Relaxed structures from a DFT study of Si3N4 (P31c); α-Si3N4-type structure, in tension along [10-10]

They can include metastable forms, forms that only their symmetry keeps from distorting, and reference structures, such as a clean host or a free molecule. Many lattices were held, and may come from another functional.

The crystal (Si3N4), relaxed in r2SCAN with its tensile strain held at 1% and its other strains free:
{"group": "Cc", "cell": {"a": 7.727, "b": 13.557, "c": 5.607, "beta": 90.07}, "sites": [["N", "4a", 0.0007, 0, 0.9507], ["N", "4a", 0.1557, 0.1594, 0.696], ["N", "4a", 0.1608, 0.1571, 0.1967], ["N", "4a", 0.1839, 0.4974, 0.6955], ["N", "4a", 0.2817, 0.3278, 0.9317], ["N", "4a", 0.3503, 0.3051, 0.4307], ["N", "4a", 0.3678, 0.0226, 0.4298], ["N", "4a", 0.4994, 0.1668, 0.1025], ["Si", "4a", 0.0403, 0.1262, 0.9497], ["Si", "4a", 0.1703, 0.0836, 0.4503], ["Si", "4a", 0.2025, 0.2845, 0.6584], ["Si", "4a", 0.2899, 0.4563, 0.9501], ["Si", "4a", 0.3252, 0.2438, 0.1583], ["Si", "4a", 0.4715, 0.0418, 0.1565]]}

The crystal (Si3N4), relaxed in r2SCAN with its tensile strain held at 2.5% and its other strains free:
{"group": "Cc", "cell": {"a": 7.698, "b": 13.758, "c": 5.591, "beta": 90.18}, "sites": [["N", "4a", 0.0016, 0, 0.9507], ["N", "4a", 0.1557, 0.1599, 0.6955], ["N", "4a", 0.1608, 0.1568, 0.1972], ["N", "4a", 0.1845, 0.4961, 0.694], ["N", "4a", 0.281, 0.328, 0.9335], ["N", "4a", 0.3501, 0.3052, 0.4311], ["N", "4a", 0.3683, 0.0225, 0.4288], ["N", "4a", 0.4987, 0.167, 0.1031], ["Si", "4a", 0.0399, 0.1255, 0.9494], ["Si", "4a", 0.171, 0.0835, 0.4507], ["Si", "4a", 0.2021, 0.284, 0.6592], ["Si", "4a", 0.2902, 0.4557, 0.9503], ["Si", "4a", 0.3245, 0.2437, 0.1591], ["Si", "4a", 0.4716, 0.043, 0.1546]]}

The crystal (Si3N4), relaxed in r2SCAN with its tensile strain held at 5% and its other strains free:
{"group": "Cc", "cell": {"a": 7.65, "b": 14.094, "c": 5.567, "beta": 90.35}, "sites": [["N", "4a", 0.0025, 0.3326, 0.396], ["N", "4a", 0.1308, 0.4777, 0.0728], ["N", "4a", 0.15, 0.1948, 0.0681], ["N", "4a", 0.2201, 0.1717, 0.5637], ["N", "4a", 0.3144, 0.0061, 0.8089], ["N", "4a", 0.3391, 0.344, 0.3021], ["N", "4a", 0.3443, 0.3396, 0.8053], ["N", "4a", 0.4969, 0.5, 0.0491], ["Si", "4a", 0.0284, 0.4552, 0.3485], ["Si", "4a", 0.1768, 0.2564, 0.3396], ["Si", "4a", 0.2095, 0.0453, 0.5496], ["Si", "4a", 0.2985, 0.2167, 0.8394], ["Si", "4a", 0.3278, 0.4166, 0.0486], ["Si", "4a", 0.4606, 0.3756, 0.5512]]}

The crystal (Si3N4), relaxed in r2SCAN with its tensile strain held at 7.5% and its other strains free:
{"group": "Cc", "cell": {"a": 7.608, "b": 14.429, "c": 5.544, "beta": 90.46}, "sites": [["N", "4a", 0.0037, 0.3324, 0.3955], ["N", "4a", 0.1299, 0.4776, 0.0745], ["N", "4a", 0.1501, 0.1951, 0.0675], ["N", "4a", 0.2213, 0.1715, 0.561], ["N", "4a", 0.3134, 0.0082, 0.8117], ["N", "4a", 0.339, 0.3448, 0.3014], ["N", "4a", 0.3444, 0.339, 0.8059], ["N", "4a", 0.4955, 0.4999, 0.0487], ["Si", "4a", 0.0284, 0.4536, 0.3518], ["Si", "4a", 0.178, 0.2567, 0.3387], ["Si", "4a", 0.209, 0.046, 0.5494], ["Si", "4a", 0.2992, 0.2171, 0.838], ["Si", "4a", 0.3269, 0.4167, 0.0475], ["Si", "4a", 0.4612, 0.3763, 0.5515]]}

The crystal (Si3N4), relaxed in r2SCAN with its tensile strain held at 10% and its other strains free:
{"group": "Cc", "cell": {"a": 7.569, "b": 14.765, "c": 5.526, "beta": 90.62}, "sites": [["N", "4a", 0.0046, 0.3321, 0.395], ["N", "4a", 0.1289, 0.4776, 0.0755], ["N", "4a", 0.15, 0.1956, 0.0667], ["N", "4a", 0.2223, 0.1717, 0.5587], ["N", "4a", 0.3126, 0.0103, 0.8148], ["N", "4a", 0.3389, 0.3457, 0.3008], ["N", "4a", 0.3445, 0.3388, 0.8064], ["N", "4a", 0.4943, 0.4996, 0.0484], ["Si", "4a", 0.0287, 0.4522, 0.3542], ["Si", "4a", 0.179, 0.257, 0.3377], ["Si", "4a", 0.2087, 0.0465, 0.5493], ["Si", "4a", 0.2997, 0.2177, 0.8367], ["Si", "4a", 0.3259, 0.4168, 0.0468], ["Si", "4a", 0.4618, 0.3767, 0.552]]}

The crystal (Si3N4), relaxed in r2SCAN with its tensile strain held at 12.5% and its other strains free:
{"group": "Cc", "cell": {"a": 7.537, "b": 15.101, "c": 5.508, "beta": 90.79}, "sites": [["N", "4a", 0.0066, 0.0009, 0.4519], ["N", "4a", 0.1553, 0.1612, 0.6928], ["N", "4a", 0.1613, 0.1534, 0.1997], ["N", "4a", 0.1882, 0.4879, 0.6821], ["N", "4a", 0.2769, 0.3278, 0.9433], ["N", "4a", 0.3502, 0.3036, 0.4345], ["N", "4a", 0.372, 0.0227, 0.4237], ["N", "4a", 0.4945, 0.1681, 0.1058], ["Si", "4a", 0.0377, 0.1233, 0.9474], ["Si", "4a", 0.1749, 0.083, 0.4537], ["Si", "4a", 0.1997, 0.2819, 0.6647], ["Si", "4a", 0.2916, 0.4533, 0.9506], ["Si", "4a", 0.3202, 0.2426, 0.1632], ["Si", "4a", 0.471, 0.0488, 0.1437]]}

The crystal (Si3N4), relaxed in r2SCAN with its tensile strain held at 15% and its other strains free:
{"group": "Cc", "cell": {"a": 7.511, "b": 15.436, "c": 5.493, "beta": 90.87}, "sites": [["N", "4a", 0.0077, 0.0018, 0.4527], ["N", "4a", 0.1554, 0.1614, 0.6925], ["N", "4a", 0.1617, 0.1526, 0.1998], ["N", "4a", 0.1887, 0.4861, 0.6793], ["N", "4a", 0.276, 0.3271, 0.945], ["N", "4a", 0.3506, 0.3026, 0.4352], ["N", "4a", 0.3724, 0.0232, 0.4233], ["N", "4a", 0.4938, 0.168, 0.106], ["Si", "4a", 0.0372, 0.1239, 0.9468], ["Si", "4a", 0.1751, 0.0833, 0.4545], ["Si", "4a", 0.1992, 0.282, 0.6657], ["Si", "4a", 0.2922, 0.4536, 0.9508], ["Si", "4a", 0.3199, 0.2422, 0.1634], ["Si", "4a", 0.4702, 0.0495, 0.1419]]}

The crystal (Si3N4), relaxed in r2SCAN with its tensile strain held at 18.75% and its other strains free, with forces of up to 0.10 eV/Å left:
{"group": "Cc", "cell": {"a": 7.503, "b": 15.939, "c": 5.468, "beta": 90.97}, "sites": [["N", "4a", 0.006, 0.3327, 0.3943], ["N", "4a", 0.1276, 0.4759, 0.075], ["N", "4a", 0.1481, 0.2005, 0.065], ["N", "4a", 0.2249, 0.1775, 0.5537], ["N", "4a", 0.3118, 0.0156, 0.823], ["N", "4a", 0.3371, 0.3481, 0.2997], ["N", "4a", 0.3448, 0.337, 0.8104], ["N", "4a", 0.4918, 0.493, 0.043], ["Si", "4a", 0.0313, 0.4498, 0.3586], ["Si", "4a", 0.1799, 0.2599, 0.3394], ["Si", "4a", 0.2071, 0.0446, 0.5483], ["Si", "4a", 0.3017, 0.218, 0.8337], ["Si", "4a", 0.3249, 0.4158, 0.0442], ["Si", "4a", 0.4631, 0.3701, 0.5548]]}

The crystal (Si3N4), relaxed in r2SCAN with its tensile strain held at 17.5% and its other strains free:
{"group": "Cc", "cell": {"a": 7.498, "b": 15.772, "c": 5.479, "beta": 90.91}, "sites": [["N", "4a", 0.0079, 0.0042, 0.4547], ["N", "4a", 0.1551, 0.162, 0.6909], ["N", "4a", 0.1622, 0.1518, 0.2004], ["N", "4a", 0.1886, 0.4847, 0.6773], ["N", "4a", 0.2753, 0.3248, 0.9463], ["N", "4a", 0.3515, 0.3008, 0.4352], ["N", "4a", 0.3728, 0.0237, 0.424], ["N", "4a", 0.4939, 0.1678, 0.1058], ["Si", "4a", 0.037, 0.1265, 0.946], ["Si", "4a", 0.1753, 0.0835, 0.4552], ["Si", "4a", 0.199, 0.282, 0.6665], ["Si", "4a", 0.2925, 0.4543, 0.9511], ["Si", "4a", 0.3198, 0.241, 0.1623], ["Si", "4a", 0.4692, 0.0501, 0.1412]]}

The crystal (Si3N4), relaxed in PBEsol with its tensile strain held at 1% and its other strains free:
{"group": "Cc", "cell": {"a": 7.752, "b": 13.601, "c": 5.625, "beta": 90.08}, "sites": [["N", "4a", 0.0007, 0, 0.9511], ["N", "4a", 0.1556, 0.1599, 0.6962], ["N", "4a", 0.1615, 0.1573, 0.1969], ["N", "4a", 0.1833, 0.4972, 0.6957], ["N", "4a", 0.2822, 0.328, 0.9316], ["N", "4a", 0.3504, 0.3054, 0.4306], ["N", "4a", 0.3672, 0.0224, 0.4296], ["N", "4a", 0.4995, 0.1668, 0.1015], ["Si", "4a", 0.0406, 0.1261, 0.95], ["Si", "4a", 0.1702, 0.0837, 0.4506], ["Si", "4a", 0.2026, 0.285, 0.6582], ["Si", "4a", 0.2897, 0.4565, 0.9504], ["Si", "4a", 0.3261, 0.2441, 0.1582], ["Si", "4a", 0.4705, 0.0421, 0.1563]]}

The crystal (Si3N4), relaxed in PBEsol with its tensile strain held at 2.5% and its other strains free:
{"group": "Cc", "cell": {"a": 7.719, "b": 13.803, "c": 5.609, "beta": 90.21}, "sites": [["N", "4a", 0.0016, 0, 0.9511], ["N", "4a", 0.1556, 0.1603, 0.6957], ["N", "4a", 0.1615, 0.1568, 0.1974], ["N", "4a", 0.184, 0.4958, 0.6941], ["N", "4a", 0.2815, 0.3282, 0.9335], ["N", "4a", 0.3502, 0.3055, 0.4311], ["N", "4a", 0.3677, 0.0223, 0.4284], ["N", "4a", 0.4987, 0.167, 0.1021], ["Si", "4a", 0.0402, 0.1254, 0.9496], ["Si", "4a", 0.1709, 0.0837, 0.4511], ["Si", "4a", 0.2023, 0.2845, 0.6591], ["Si", "4a", 0.2899, 0.4557, 0.9505], ["Si", "4a", 0.3252, 0.244, 0.1591], ["Si", "4a", 0.4706, 0.0433, 0.1543]]}

The crystal (Si3N4), relaxed in PBEsol with its tensile strain held at 5% and its other strains free:
{"group": "Cc", "cell": {"a": 7.668, "b": 14.14, "c": 5.583, "beta": 90.43}, "sites": [["N", "4a", 0.0026, 0.3327, 0.3969], ["N", "4a", 0.1313, 0.4779, 0.0736], ["N", "4a", 0.15, 0.1945, 0.0681], ["N", "4a", 0.2197, 0.1715, 0.5635], ["N", "4a", 0.3148, 0.0064, 0.809], ["N", "4a", 0.3383, 0.344, 0.3018], ["N", "4a", 0.3446, 0.3391, 0.8051], ["N", "4a", 0.4969, 0.5, 0.0487], ["Si", "4a", 0.0293, 0.4549, 0.3491], ["Si", "4a", 0.176, 0.2562, 0.3397], ["Si", "4a", 0.2097, 0.0454, 0.5493], ["Si", "4a", 0.2984, 0.2163, 0.8393], ["Si", "4a", 0.3279, 0.4165, 0.048], ["Si", "4a", 0.4605, 0.3757, 0.551]]}

The crystal (Si3N4), relaxed in PBEsol with its tensile strain held at 7.5% and its other strains free:
{"group": "Cc", "cell": {"a": 7.62, "b": 14.477, "c": 5.56, "beta": 90.59}, "sites": [["N", "4a", 0.0045, 0.0001, 0.4517], ["N", "4a", 0.1553, 0.1613, 0.6943], ["N", "4a", 0.1617, 0.1551, 0.1989], ["N", "4a", 0.1864, 0.4914, 0.6877], ["N", "4a", 0.2791, 0.3286, 0.9393], ["N", "4a", 0.3501, 0.3051, 0.4327], ["N", "4a", 0.3698, 0.0221, 0.4249], ["N", "4a", 0.4963, 0.1677, 0.1038], ["Si", "4a", 0.0387, 0.1234, 0.9486], ["Si", "4a", 0.1733, 0.0834, 0.4529], ["Si", "4a", 0.2011, 0.283, 0.6622], ["Si", "4a", 0.2907, 0.4537, 0.9507], ["Si", "4a", 0.3226, 0.2435, 0.1614], ["Si", "4a", 0.4706, 0.0468, 0.1478]]}

The crystal (Si3N4), relaxed in PBEsol with its tensile strain held at 10% and its other strains free:
{"group": "Cc", "cell": {"a": 7.581, "b": 14.813, "c": 5.538, "beta": 90.69}, "sites": [["N", "4a", 0.0047, 0.332, 0.3959], ["N", "4a", 0.1292, 0.4778, 0.0759], ["N", "4a", 0.1496, 0.1955, 0.0664], ["N", "4a", 0.222, 0.1714, 0.5584], ["N", "4a", 0.3128, 0.0108, 0.8154], ["N", "4a", 0.3381, 0.3458, 0.3006], ["N", "4a", 0.3447, 0.3384, 0.8063], ["N", "4a", 0.4943, 0.4997, 0.0478], ["Si", "4a", 0.0297, 0.4518, 0.3548], ["Si", "4a", 0.1784, 0.2567, 0.3379], ["Si", "4a", 0.209, 0.0468, 0.549], ["Si", "4a", 0.2995, 0.2175, 0.8365], ["Si", "4a", 0.326, 0.4168, 0.0463], ["Si", "4a", 0.4619, 0.377, 0.5518]]}

The crystal (Si3N4), relaxed in PBEsol with its tensile strain held at 12.5% and its other strains free:
{"group": "Cc", "cell": {"a": 7.546, "b": 15.15, "c": 5.519, "beta": 90.81}, "sites": [["N", "4a", 0.0056, 0.3318, 0.3954], ["N", "4a", 0.1283, 0.4775, 0.0765], ["N", "4a", 0.1492, 0.1964, 0.0656], ["N", "4a", 0.2229, 0.1716, 0.5563], ["N", "4a", 0.312, 0.0128, 0.8187], ["N", "4a", 0.3378, 0.3468, 0.3], ["N", "4a", 0.3449, 0.3382, 0.8069], ["N", "4a", 0.4933, 0.4993, 0.0472], ["Si", "4a", 0.0302, 0.4506, 0.3571], ["Si", "4a", 0.1793, 0.2571, 0.3374], ["Si", "4a", 0.2087, 0.047, 0.549], ["Si", "4a", 0.3, 0.2179, 0.8352], ["Si", "4a", 0.3252, 0.4169, 0.0454], ["Si", "4a", 0.4626, 0.3772, 0.5523]]}

The crystal (Si3N4), relaxed in PBEsol with its tensile strain held at 15% and its other strains free:
{"group": "Cc", "cell": {"a": 7.517, "b": 15.487, "c": 5.501, "beta": 90.89}, "sites": [["N", "4a", 0.0078, 0.0015, 0.4535], ["N", "4a", 0.1548, 0.162, 0.6926], ["N", "4a", 0.1625, 0.152, 0.2003], ["N", "4a", 0.1885, 0.4854, 0.6781], ["N", "4a", 0.2763, 0.3279, 0.9459], ["N", "4a", 0.3512, 0.3025, 0.4349], ["N", "4a", 0.3725, 0.0227, 0.4231], ["N", "4a", 0.4939, 0.1684, 0.1049], ["Si", "4a", 0.0366, 0.1231, 0.9473], ["Si", "4a", 0.1755, 0.083, 0.4556], ["Si", "4a", 0.1998, 0.282, 0.6663], ["Si", "4a", 0.2916, 0.4533, 0.9509], ["Si", "4a", 0.3199, 0.2422, 0.1627], ["Si", "4a", 0.4691, 0.0505, 0.141]]}

The crystal (Si3N4), relaxed in PBEsol with its tensile strain held at 17.5% and its other strains free:
{"group": "Cc", "cell": {"a": 7.496, "b": 15.823, "c": 5.484, "beta": 91.0}, "sites": [["N", "4a", 0.0065, 0.3318, 0.3952], ["N", "4a", 0.1269, 0.4768, 0.0766], ["N", "4a", 0.1482, 0.1988, 0.064], ["N", "4a", 0.2241, 0.1737, 0.5528], ["N", "4a", 0.3111, 0.0164, 0.8249], ["N", "4a", 0.337, 0.3489, 0.2995], ["N", "4a", 0.3451, 0.3383, 0.8083], ["N", "4a", 0.4918, 0.4973, 0.0454], ["Si", "4a", 0.0318, 0.4489, 0.3602], ["Si", "4a", 0.1801, 0.2585, 0.3371], ["Si", "4a", 0.2081, 0.0465, 0.549], ["Si", "4a", 0.3009, 0.2182, 0.8326], ["Si", "4a", 0.3244, 0.417, 0.0439], ["Si", "4a", 0.464, 0.3756, 0.5535]]}

The crystal (Si3N4), relaxed in PBEsol with its tensile strain held at 19.38% and its other strains free, with forces of up to 0.12 eV/Å left:
{"group": "Cc", "cell": {"a": 7.5, "b": 16.076, "c": 5.47, "beta": 91.07}, "sites": [["N", "4a", 0.008, 0.0077, 0.4598], ["N", "4a", 0.1554, 0.1639, 0.6896], ["N", "4a", 0.164, 0.1517, 0.2004], ["N", "4a", 0.1883, 0.4828, 0.6754], ["N", "4a", 0.2753, 0.3227, 0.947], ["N", "4a", 0.3528, 0.2989, 0.4349], ["N", "4a", 0.3724, 0.0246, 0.4251], ["N", "4a", 0.4942, 0.167, 0.104], ["Si", "4a", 0.0361, 0.1297, 0.945], ["Si", "4a", 0.1751, 0.0844, 0.4569], ["Si", "4a", 0.1984, 0.2817, 0.6666], ["Si", "4a", 0.292, 0.4542, 0.953], ["Si", "4a", 0.3209, 0.24, 0.1594], ["Si", "4a", 0.467, 0.0508, 0.1399]]}

The crystal (Si3N4), relaxed in PBEsol with its tensile strain held at 18.75% and its other strains free:
{"group": "Cc", "cell": {"a": 7.498, "b": 15.992, "c": 5.474, "beta": 91.04}, "sites": [["N", "4a", 0.0062, 0.3325, 0.3958], ["N", "4a", 0.1274, 0.4759, 0.0756], ["N", "4a", 0.1475, 0.2002, 0.0647], ["N", "4a", 0.2244, 0.1756, 0.5529], ["N", "4a", 0.3115, 0.0168, 0.825], ["N", "4a", 0.3365, 0.3484, 0.2995], ["N", "4a", 0.3447, 0.3368, 0.8094], ["N", "4a", 0.4918, 0.4938, 0.042], ["Si", "4a", 0.0325, 0.4491, 0.3603], ["Si", "4a", 0.1794, 0.2594, 0.3395], ["Si", "4a", 0.2081, 0.0462, 0.5479], ["Si", "4a", 0.3014, 0.2182, 0.8329], ["Si", "4a", 0.3247, 0.4159, 0.0434], ["Si", "4a", 0.4639, 0.3723, 0.5543]]}

The crystal (Si3N4), relaxed in PBEsol with its tensile strain held at 18.33% and its other strains free:
{"group": "Cc", "cell": {"a": 7.493, "b": 15.935, "c": 5.48, "beta": 91.04}, "sites": [["N", "4a", 0.0082, 0.005, 0.4568], ["N", "4a", 0.1552, 0.1626, 0.6911], ["N", "4a", 0.1633, 0.1515, 0.2006], ["N", "4a", 0.1886, 0.4833, 0.675], ["N", "4a", 0.2755, 0.3252, 0.9472], ["N", "4a", 0.3523, 0.3003, 0.4355], ["N", "4a", 0.3729, 0.0238, 0.4241], ["N", "4a", 0.4937, 0.1679, 0.1045], ["Si", "4a", 0.0361, 0.1264, 0.946], ["Si", "4a", 0.1755, 0.0837, 0.4563], ["Si", "4a", 0.1989, 0.2818, 0.6672], ["Si", "4a", 0.2918, 0.4537, 0.9517], ["Si", "4a", 0.3203, 0.2411, 0.1613], ["Si", "4a", 0.4676, 0.051, 0.1398]]}

The crystal (Si3N4), relaxed in PBEsol with its tensile strain held at 17.91% and its other strains free:
{"group": "Cc", "cell": {"a": 7.494, "b": 15.878, "c": 5.482, "beta": 91.03}, "sites": [["N", "4a", 0.0081, 0.0039, 0.4558], ["N", "4a", 0.1551, 0.1622, 0.6914], ["N", "4a", 0.1633, 0.1513, 0.2006], ["N", "4a", 0.1888, 0.4834, 0.6751], ["N", "4a", 0.2757, 0.3256, 0.947], ["N", "4a", 0.3521, 0.3008, 0.4357], ["N", "4a", 0.3729, 0.0236, 0.4237], ["N", "4a", 0.4935, 0.168, 0.1048], ["Si", "4a", 0.0362, 0.1255, 0.9462], ["Si", "4a", 0.1754, 0.0833, 0.4563], ["Si", "4a", 0.199, 0.2818, 0.667], ["Si", "4a", 0.2919, 0.4535, 0.9515], ["Si", "4a", 0.3201, 0.2413, 0.1621], ["Si", "4a", 0.4679, 0.051, 0.1398]]}

The crystal (Si3N4), relaxed in RPBE with its tensile strain held at 1% and its other strains free:
{"group": "Cc", "cell": {"a": 7.823, "b": 13.723, "c": 5.676, "beta": 90.07}, "sites": [["N", "4a", 0.0006, 0, 0.9501], ["N", "4a", 0.1549, 0.1597, 0.6951], ["N", "4a", 0.1616, 0.1569, 0.1958], ["N", "4a", 0.1838, 0.497, 0.6947], ["N", "4a", 0.2816, 0.3278, 0.9324], ["N", "4a", 0.3504, 0.305, 0.4315], ["N", "4a", 0.3678, 0.0227, 0.4306], ["N", "4a", 0.4995, 0.1668, 0.103], ["Si", "4a", 0.0403, 0.1262, 0.9492], ["Si", "4a", 0.1703, 0.0836, 0.4497], ["Si", "4a", 0.2023, 0.2848, 0.659], ["Si", "4a", 0.2898, 0.4564, 0.9496], ["Si", "4a", 0.3259, 0.2438, 0.159], ["Si", "4a", 0.4711, 0.0421, 0.1573]]}

The crystal (Si3N4), relaxed in RPBE with its tensile strain held at 2.5% and its other strains free:
{"group": "Cc", "cell": {"a": 7.792, "b": 13.927, "c": 5.661, "beta": 90.18}, "sites": [["N", "4a", 0.0012, 0.333, 0.3963], ["N", "4a", 0.1317, 0.4775, 0.0704], ["N", "4a", 0.1498, 0.1949, 0.0682], ["N", "4a", 0.2191, 0.172, 0.5659], ["N", "4a", 0.3156, 0.0043, 0.8068], ["N", "4a", 0.3384, 0.3435, 0.3038], ["N", "4a", 0.3451, 0.3399, 0.8054], ["N", "4a", 0.4984, 0.5, 0.5499], ["Si", "4a", 0.0288, 0.4568, 0.3445], ["Si", "4a", 0.1748, 0.2563, 0.3402], ["Si", "4a", 0.2099, 0.0443, 0.5503], ["Si", "4a", 0.2981, 0.2157, 0.8402], ["Si", "4a", 0.329, 0.4165, 0.0498], ["Si", "4a", 0.4601, 0.3745, 0.5512]]}

The crystal (Si3N4), relaxed in RPBE with its tensile strain held at 5% and its other strains free:
{"group": "Cc", "cell": {"a": 7.744, "b": 14.267, "c": 5.637, "beta": 90.38}, "sites": [["N", "4a", 0.003, 0, 0.4502], ["N", "4a", 0.1547, 0.1608, 0.6937], ["N", "4a", 0.1618, 0.1556, 0.1969], ["N", "4a", 0.1855, 0.4937, 0.6905], ["N", "4a", 0.2798, 0.3282, 0.937], ["N", "4a", 0.35, 0.3051, 0.4325], ["N", "4a", 0.3692, 0.0224, 0.428], ["N", "4a", 0.4976, 0.1672, 0.1046], ["Si", "4a", 0.0394, 0.1245, 0.9482], ["Si", "4a", 0.1721, 0.0834, 0.451], ["Si", "4a", 0.2013, 0.2837, 0.6612], ["Si", "4a", 0.2904, 0.4547, 0.9498], ["Si", "4a", 0.324, 0.2435, 0.1609], ["Si", "4a", 0.4713, 0.0448, 0.1525]]}

The crystal (Si3N4), relaxed in RPBE with its tensile strain held at 7.5% and its other strains free:
{"group": "Cc", "cell": {"a": 7.701, "b": 14.606, "c": 5.615, "beta": 90.5}, "sites": [["N", "4a", 0.0043, 0.0002, 0.4505], ["N", "4a", 0.1546, 0.1612, 0.693], ["N", "4a", 0.1619, 0.1548, 0.1975], ["N", "4a", 0.1864, 0.4916, 0.6876], ["N", "4a", 0.2787, 0.3283, 0.9395], ["N", "4a", 0.35, 0.3047, 0.4332], ["N", "4a", 0.3701, 0.0224, 0.4267], ["N", "4a", 0.4966, 0.1675, 0.1053], ["Si", "4a", 0.0388, 0.1239, 0.9477], ["Si", "4a", 0.1731, 0.0833, 0.4517], ["Si", "4a", 0.2008, 0.2831, 0.6627], ["Si", "4a", 0.2908, 0.454, 0.9499], ["Si", "4a", 0.3229, 0.2433, 0.1619], ["Si", "4a", 0.4711, 0.0464, 0.1498]]}

The crystal (Si3N4), relaxed in RPBE with its tensile strain held at 10% and its other strains free:
{"group": "Cc", "cell": {"a": 7.666, "b": 14.946, "c": 5.595, "beta": 90.59}, "sites": [["N", "4a", 0.0043, 0.3323, 0.3942], ["N", "4a", 0.1291, 0.4774, 0.0739], ["N", "4a", 0.1498, 0.1958, 0.0661], ["N", "4a", 0.2222, 0.1718, 0.5585], ["N", "4a", 0.313, 0.0104, 0.8151], ["N", "4a", 0.3378, 0.346, 0.3021], ["N", "4a", 0.3454, 0.3386, 0.8077], ["N", "4a", 0.4947, 0.4996, 0.0491], ["Si", "4a", 0.0293, 0.4523, 0.3524], ["Si", "4a", 0.1778, 0.257, 0.3375], ["Si", "4a", 0.2089, 0.0464, 0.5499], ["Si", "4a", 0.2998, 0.2173, 0.8361], ["Si", "4a", 0.3263, 0.4168, 0.0477], ["Si", "4a", 0.4616, 0.3764, 0.5527]]}

The crystal (Si3N4), relaxed in RPBE with its tensile strain held at 12.5% and its other strains free:
{"group": "Cc", "cell": {"a": 7.633, "b": 15.286, "c": 5.58, "beta": 90.68}, "sites": [["N", "4a", 0.0062, 0.0009, 0.4513], ["N", "4a", 0.1543, 0.1616, 0.6916], ["N", "4a", 0.1623, 0.1529, 0.1983], ["N", "4a", 0.1877, 0.4878, 0.6819], ["N", "4a", 0.277, 0.3277, 0.9435], ["N", "4a", 0.3505, 0.3033, 0.4344], ["N", "4a", 0.3718, 0.0227, 0.4259], ["N", "4a", 0.4952, 0.168, 0.1062], ["Si", "4a", 0.0378, 0.1236, 0.9467], ["Si", "4a", 0.1744, 0.0831, 0.453], ["Si", "4a", 0.2, 0.2823, 0.6652], ["Si", "4a", 0.2914, 0.4535, 0.95], ["Si", "4a", 0.3214, 0.2424, 0.1629], ["Si", "4a", 0.4701, 0.0489, 0.146]]}

The crystal (Si3N4), relaxed in RPBE with its tensile strain held at 15% and its other strains free, with forces of up to 0.12 eV/Å left:
{"group": "Cc", "cell": {"a": 7.61, "b": 15.625, "c": 5.564, "beta": 90.82}, "sites": [["N", "4a", 0.0066, 0.0018, 0.4521], ["N", "4a", 0.1543, 0.1614, 0.691], ["N", "4a", 0.1629, 0.1519, 0.1988], ["N", "4a", 0.1881, 0.486, 0.6792], ["N", "4a", 0.2762, 0.3265, 0.9447], ["N", "4a", 0.351, 0.3023, 0.4351], ["N", "4a", 0.3722, 0.0232, 0.4258], ["N", "4a", 0.4946, 0.1679, 0.1067], ["Si", "4a", 0.0376, 0.1244, 0.9462], ["Si", "4a", 0.1743, 0.0829, 0.4536], ["Si", "4a", 0.1996, 0.282, 0.6659], ["Si", "4a", 0.2918, 0.4535, 0.9503], ["Si", "4a", 0.3213, 0.2419, 0.1631], ["Si", "4a", 0.4694, 0.0495, 0.1446]]}

The crystal (Si3N4), relaxed in RPBE with its tensile strain held at 18.75% and its other strains free:
{"group": "Cc", "cell": {"a": 7.667, "b": 16.135, "c": 5.505, "beta": 90.93}, "sites": [["N", "4a", 0.0051, 0.0203, 0.4736], ["N", "4a", 0.1586, 0.1708, 0.6879], ["N", "4a", 0.1647, 0.1568, 0.198], ["N", "4a", 0.1865, 0.4854, 0.6824], ["N", "4a", 0.2733, 0.3237, 0.9434], ["N", "4a", 0.3516, 0.2976, 0.4301], ["N", "4a", 0.3695, 0.0274, 0.429], ["N", "4a", 0.4951, 0.1655, 0.0987], ["Si", "4a", 0.0396, 0.1413, 0.9424], ["Si", "4a", 0.1742, 0.0896, 0.4558], ["Si", "4a", 0.1967, 0.2847, 0.6629], ["Si", "4a", 0.2911, 0.4513, 0.9575], ["Si", "4a", 0.3249, 0.2397, 0.1509], ["Si", "4a", 0.4692, 0.0477, 0.1442]]}

The crystal (Si3N4), relaxed in RPBE with its tensile strain held at 18.12% and its other strains free:
{"group": "Cc", "cell": {"a": 7.607, "b": 16.049, "c": 5.543, "beta": 90.85}, "sites": [["N", "4a", 0.0074, 0.0064, 0.4558], ["N", "4a", 0.1542, 0.1629, 0.6885], ["N", "4a", 0.1639, 0.1517, 0.1986], ["N", "4a", 0.1874, 0.4846, 0.678], ["N", "4a", 0.2757, 0.3225, 0.9463], ["N", "4a", 0.3519, 0.2996, 0.4349], ["N", "4a", 0.3718, 0.0243, 0.427], ["N", "4a", 0.4951, 0.167, 0.1061], ["Si", "4a", 0.0372, 0.1298, 0.9446], ["Si", "4a", 0.1739, 0.084, 0.4545], ["Si", "4a", 0.1988, 0.2824, 0.667], ["Si", "4a", 0.2927, 0.4557, 0.9515], ["Si", "4a", 0.3221, 0.2401, 0.1602], ["Si", "4a", 0.4677, 0.0498, 0.144]]}

The crystal (Si3N4), relaxed in RPBE with its tensile strain held at 17.5% and its other strains free:
{"group": "Cc", "cell": {"a": 7.605, "b": 15.965, "c": 5.547, "beta": 90.85}, "sites": [["N", "4a", 0.0072, 0.0057, 0.4551], ["N", "4a", 0.1545, 0.1628, 0.6894], ["N", "4a", 0.1636, 0.1519, 0.1988], ["N", "4a", 0.1876, 0.4849, 0.678], ["N", "4a", 0.2757, 0.3239, 0.9458], ["N", "4a", 0.3519, 0.3002, 0.435], ["N", "4a", 0.3719, 0.0242, 0.4266], ["N", "4a", 0.4948, 0.1673, 0.1063], ["Si", "4a", 0.0374, 0.1285, 0.9451], ["Si", "4a", 0.1741, 0.0839, 0.4543], ["Si", "4a", 0.1989, 0.2823, 0.6668], ["Si", "4a", 0.2923, 0.4549, 0.9512], ["Si", "4a", 0.3218, 0.2407, 0.1607], ["Si", "4a", 0.4682, 0.0498, 0.1439]]}
